Formula & Space group & Case & Theory & Remark & Substitution energy [eV] \\
\hline
Mo2Si8TiW & P4/mmm & silver incorporated on the molybdenum sublattice (Ag_Mo), 1-in-8 replacement & DFT (PBEsol) & - & 3.94 \\
L12 Ir3Ta & Pm-3m & silver incorporated on the iridium sublattice (Ag_Ir), 1-in-24 replacement & HSE06 hybrid DFT & doubtful: it includes the strain energy of another functional's geometry & 2.71 \\
S5Se3Sn3Zr & P3m1 & tellurium incorporated on the sulfur sublattice (Te_S) (site 3 of 5), 1-in-15 replacement & r2SCAN+rVV10 & doubtful: it includes the strain energy of another functional's geometry & 1.27 \\
C4SiTa4Ti3 & P3m1 & hafnium incorporated on the tantalum sublattice (Hf_Ta) (site 1 of 4), 1-in-16 replacement & MACE-MPA-0 (machine-learned potential) & - & -0.01 \\
MoNi2Si3 & R3m & antimony incorporated on the silicon sublattice (Sb_Si) (site 2 of 3), 1-in-12 replacement & optB88-vdW & doubtful: it includes the strain energy of another functional's geometry & 1.61 \\
VP2O7 & P21 & Nb substituting for V, 1 in 4 & DFT (PBEsol) & - & -1.69 \\
Rh4GaAl3 & P4/mmm & Au substituting for Rh, 1 in 16 & DFT-LDA & doubtful: it includes the strain energy of another functional's geometry & 2.18 \\
Al4AsIn2N5 & P3m1 & lead incorporated on the indium sublattice (Pb_In) (site 2 of 2), 1-in-8 replacement & MS-PBEl & doubtful: it includes the strain energy of another functional's geometry & 2.29 \\
Gd3O6Y & R-3 & lead incorporated on the yttrium sublattice (Pb_Y) (site 2 of 2), 1-in-4 replacement & r2SCAN meta-GGA & - & 7.78 \\
D022 NbAl3 & I4/mmm & Rh substituting for Nb, 1 in 9 & r2SCAN meta-GGA & - & 0.42 \\
orthorhombic P2W & - & zinc incorporated on the tungsten sublattice (Zn_W), 1-in-12 replacement & vdW-DF-cx & doubtful: it includes the strain energy of another functional's geometry & 2.69 \\
NaCl-type InTe & - & lutetium incorporated on the indium sublattice (Lu_In), 1-in-16 replacement & optB88-vdW & - & -2.16 \\